Simulation summary

DFT-r2SCAN predicts that Ca₆LaPt₃ in P6₃mc, No. 186 has a mean ε2 of the transitions between bands from 800 to 2500 nm of 34.6, a mean absorption of a small sphere in water from 700 to 1350 nm of 6.0 μm² per μm³ and a mean absorption of a small sphere in water from 400 to 700 nm of 38.4 μm² per μm³.
DFT-r2SCAN predicts that Au₂K₂Zn in I4/mmm, No. 139 has a mean ε2 of the transitions between bands from 800 to 2500 nm of 1.4, a mean absorption of a small sphere in water from 700 to 1350 nm of 23.8 μm² per μm³ and a mean absorption of a small sphere in water from 400 to 700 nm of 29.2 μm² per μm³.
DFT-r2SCAN predicts that Cu₁₄Si₃Zn₉ in R3m, No. 160 has a mean ε2 of the transitions between bands from 800 to 2500 nm of 58.6, a mean absorption of a small sphere in water from 700 to 1350 nm of 3.0 μm² per μm³ and a mean absorption of a small sphere in water from 400 to 700 nm of 11.4 μm² per μm³.
DFT-r2SCAN gives Nd₃SrTe₄ in P6₃mc, No. 186 a mean ε2 of the transitions between bands from 800 to 2500 nm of 19.6, a mean absorption of a small sphere in water from 700 to 1350 nm of 18.8 μm² per μm³ and a mean absorption of a small sphere in water from 400 to 700 nm of 16.9 μm² per μm³.
DFT-r2SCAN gives Nb₂Zr₃ in R3̄m, No. 166 a mean ε2 of the transitions between bands from 800 to 2500 nm of 55.6, a mean absorption of a small sphere in water from 700 to 1350 nm of 3.8 μm² per μm³ and a mean absorption of a small sphere in water from 400 to 700 nm of 15.4 μm² per μm³.
DFT-r2SCAN gives InMg in I4₁/a, No. 88 a mean ε2 of the transitions between bands from 800 to 2500 nm of 54.8, a mean absorption of a small sphere in water from 700 to 1350 nm of 2.5 μm² per μm³ and a mean absorption of a small sphere in water from 400 to 700 nm of 6.7 μm² per μm³.
DFT-r2SCAN predicts that Ag₃In₂Y in P3̄m1, No. 164 has a mean ε2 of the transitions between bands from 800 to 2500 nm of 38.7, a mean absorption of a small sphere in water from 700 to 1350 nm of 5.0 μm² per μm³ and a mean absorption of a small sphere in water from 400 to 700 nm of 20.5 μm² per μm³.
DFT-r2SCAN predicts that CHf₂N in R3̄m, No. 166 has a mean ε2 of the transitions between bands from 800 to 2500 nm of 2.3, a mean absorption of a small sphere in water from 700 to 1350 nm of 7.4 μm² per μm³ and a mean absorption of a small sphere in water from 400 to 700 nm of 31.6 μm² per μm³.
DFT-r2SCAN gives BIrNa₃ in P4/nmm, No. 129 a mean ε2 of the transitions between bands from 800 to 2500 nm of 13.9, a mean absorption of a small sphere in water from 700 to 1350 nm of 9.7 μm² per μm³ and a mean absorption of a small sphere in water from 400 to 700 nm of 65.1 μm² per μm³.
DFT-r2SCAN gives DyNi4Cd in F-43m a mean ε2 of the transitions between bands from 800 to 2500 nm of 51.3, a mean absorption of a small sphere in water from 700 to 1350 nm of 3.9 μm² per μm³ and a mean absorption of a small sphere in water from 400 to 700 nm of 21.1 μm² per μm³.
DFT-r2SCAN predicts that Bi₃O₇Ti in C222₁, No. 20 has a mean ε2 of the transitions between bands from 800 to 2500 nm of 4.0, a mean absorption of a small sphere in water from 700 to 1350 nm of 5.8 μm² per μm³ and a mean absorption of a small sphere in water from 400 to 700 nm of 3.8 μm² per μm³.
DFT-r2SCAN predicts that FeLaMoO₆Sr in P2₁, No. 4 (wavelength: 633, thickness: 10) has a mean ε2 of the transitions between bands from 800 to 2500 nm of 8.7.
DFT-r2SCAN predicts that S₂Zr₉ in P2₁/c, No. 14 has a mean ε2 of the transitions between bands from 800 to 2500 nm of 50.0, a mean absorption of a small sphere in water from 700 to 1350 nm of 4.5 μm² per μm³ and a mean absorption of a small sphere in water from 400 to 700 nm of 13.9 μm² per μm³.
DFT-r2SCAN gives Ca₄IrLa in I4/m, No. 87 a mean ε2 of the transitions between bands from 800 to 2500 nm of 30.7, a mean absorption of a small sphere in water from 700 to 1350 nm of 6.1 μm² per μm³ and a mean absorption of a small sphere in water from 400 to 700 nm of 42.1 μm² per μm³.
DFT-r2SCAN gives IrRh₆RuV in Fmm2, No. 42 a mean ε2 of the transitions between bands from 800 to 2500 nm of 109.0, a mean absorption of a small sphere in water from 700 to 1350 nm of 1.7 μm² per μm³ and a mean absorption of a small sphere in water from 400 to 700 nm of 6.3 μm² per μm³.
DFT-r2SCAN predicts that AlRuSc₂ in Fm3̄m, No. 225 has a mean ε2 of the transitions between bands from 800 to 2500 nm of 22.9, a mean absorption of a small sphere in water from 700 to 1350 nm of 7.2 μm² per μm³ and a mean absorption of a small sphere in water from 400 to 700 nm of 12.0 μm² per μm³.
DFT-r2SCAN gives Cu₂Li₁₉Si₈Zn₃ in R3m, No. 160 a mean ε2 of the transitions between bands from 800 to 2500 nm of 17.9, a mean absorption of a small sphere in water from 700 to 1350 nm of 9.5 μm² per μm³ and a mean absorption of a small sphere in water from 400 to 700 nm of 11.7 μm² per μm³.
DFT-r2SCAN predicts that Ag5In12Sn in I422 has a mean ε2 of the transitions between bands from 800 to 2500 nm of 77.5, a mean absorption of a small sphere in water from 700 to 1350 nm of 1.6 μm² per μm³ and a mean absorption of a small sphere in water from 400 to 700 nm of 6.9 μm² per μm³.
DFT-r2SCAN predicts that TiRu7O16 in Immm has a mean ε2 of the transitions between bands from 800 to 2500 nm of 13.7, a mean absorption of a small sphere in water from 700 to 1350 nm of 7.5 μm² per μm³ and a mean absorption of a small sphere in water from 400 to 700 nm of 17.6 μm² per μm³.
DFT-r2SCAN predicts that CoFe₃U₂ in R3̄m, No. 166 has a mean ε2 of the transitions between bands from 800 to 2500 nm of 61.1, a mean absorption of a small sphere in water from 700 to 1350 nm of 3.1 μm² per μm³ and a mean absorption of a small sphere in water from 400 to 700 nm of 9.5 μm² per μm³.
DFT-r2SCAN gives SrPd2Al2 in P4/nmm a mean ε2 of the transitions between bands from 800 to 2500 nm of 43.8, a mean absorption of a small sphere in water from 700 to 1350 nm of 3.6 μm² per μm³ and a mean absorption of a small sphere in water from 400 to 700 nm of 37.1 μm² per μm³.
DFT-r2SCAN predicts that CaPtSi in P213 has a mean ε2 of the transitions between bands from 800 to 2500 nm of 24.9, a mean absorption of a small sphere in water from 700 to 1350 nm of 5.5 μm² per μm³ and a mean absorption of a small sphere in water from 400 to 700 nm of 17.4 μm² per μm³.
r2SCAN+rVV10 gives BiPdPr₄Se₃ in Amm2, No. 38 a mean ε2 of the transitions between bands from 800 to 2500 nm of 18.3, a mean absorption of a small sphere in water from 700 to 1350 nm of 13.3 μm² per μm³ and a mean absorption of a small sphere in water from 400 to 700 nm of 18.5 μm² per μm³.
DFT-r2SCAN gives Lu₆S₄Se in C2/m, No. 12 a mean ε2 of the transitions between bands from 800 to 2500 nm of 34.2, a mean absorption of a small sphere in water from 700 to 1350 nm of 5.8 μm² per μm³ and a mean absorption of a small sphere in water from 400 to 700 nm of 35.7 μm² per μm³.
DFT-r2SCAN gives VRu2Rh8Ir in I4/mmm a mean ε2 of the transitions between bands from 800 to 2500 nm of 113.4, a mean absorption of a small sphere in water from 700 to 1350 nm of 1.6 μm² per μm³ and a mean absorption of a small sphere in water from 400 to 700 nm of 6.1 μm² per μm³.
DFT-r2SCAN gives MnTe₂ in P3̄m1, No. 164 a mean ε2 of the transitions between bands from 800 to 2500 nm of 16.3, a mean absorption of a small sphere in water from 700 to 1350 nm of 8.1 μm² per μm³ and a mean absorption of a small sphere in water from 400 to 700 nm of 21.5 μm² per μm³.
DFT-r2SCAN gives BaHf2N3 in P-3m1 a mean ε2 of the transitions between bands from 800 to 2500 nm of 9.8, a mean absorption of a small sphere in water from 700 to 1350 nm of 25.0 μm² per μm³ and a mean absorption of a small sphere in water from 400 to 700 nm of 9.4 μm² per μm³.
DFT-r2SCAN predicts that CuLi₄Si₂Zn in P6̄m2, No. 187 has a mean ε2 of the transitions between bands from 800 to 2500 nm of 12.7, a mean absorption of a small sphere in water from 700 to 1350 nm of 8.7 μm² per μm³ and a mean absorption of a small sphere in water from 400 to 700 nm of 14.4 μm² per μm³.
DFT-r2SCAN gives Mn₂Np in Fd3̄m, No. 227 a mean ε2 of the transitions between bands from 800 to 2500 nm of 51.5, a mean absorption of a small sphere in water from 700 to 1350 nm of 2.6 μm² per μm³ and a mean absorption of a small sphere in water from 400 to 700 nm of 13.2 μm² per μm³.
DFT-r2SCAN gives V2N in P42/mnm a mean ε2 of the transitions between bands from 800 to 2500 nm of 44.9, a mean absorption of a small sphere in water from 700 to 1350 nm of 3.4 μm² per μm³ and a mean absorption of a small sphere in water from 400 to 700 nm of 14.4 μm² per μm³.
DFT-r2SCAN predicts that Ga₂O₄V in Imma, No. 74 (wavelength: 633, thickness: 10) has a mean ε2 of the transitions between bands from 800 to 2500 nm of 1.6.
DFT-r2SCAN gives Ba₄FeN₂Zn in P4/mmm, No. 123 a mean ε2 of the transitions between bands from 800 to 2500 nm of 10.7, a mean absorption of a small sphere in water from 700 to 1350 nm of 10.3 μm² per μm³ and a mean absorption of a small sphere in water from 400 to 700 nm of 27.1 μm² per μm³.